PBEsol on HSE06 geometries run on monoclinic ZrO2 (P21/c), Sc_Zr–Nb_Zr pair, charge +1, spin 1/2, about C1 symmetry, nucleus: Nb with 7 O at 1.87 to 2.32 Å, part of the defect, 4.27 Å from the atom with the most spin (remark: not checked against measurements; a lower, rearranged state exists) finished: ⁹³Nb quadrupole coupling constant e²Qq/h = -57.8 MHz